Task: estimate the PET-MAD-S 1.6 (machine-learned potential) result for YSc2GaAlN5 (space group Cm, No. 8).
Answer: volume per atom 11.2 Å^3/atom